Formula & Case & Theory & Remark & Energy of the slab's highest occupied state with respect to vacuum after reaction and desorption of any gaseous byproduct [eV] & Lowest unoccupied eigenvalue of the final-state slab (E_vac = 0, any gas-phase product removed) [eV] & Outward dipole of the supercell after the reaction and removal of any gaseous by-product, minus that of the pre-reaction surface [e Å] \\
\hline
α-cristobalite SiO2(101) with 4.9 single silanols per nm² & reaction Ga-O-H* + SiH(NMe2)3 → Ga-O-SiH(NMe2)2* + HNMe2 (next cycle's ligand exchange; following O-H* + GaMe3 → O-GaMe2* + CH4 and then O-GaMe2* + H2O → O-GaMe(OH)* + CH4 and then O-GaMe(OH)* + H2O → O-Ga(OH)2* + CH4; the grafted Ga is bonded to one O and one OH of the surface), 1.63 nm² cell & r2SCAN+rVV10 & the starting surface has a lower form & -5.56 & -1.03 & 0.52 \\